Computed values

[r2SCAN] Co5Ga2Mn (No. 123): incompressibility = 188 GPa
[r2SCAN+rVV10] Hg4TeSe3 (R3m): incompressibility = 50 GPa
[r2SCAN] CuZr4S8 (P3m1): incompressibility = 47 GPa
[r2SCAN] Fe3Ni12Zn (No. 229): incompressibility = 205 GPa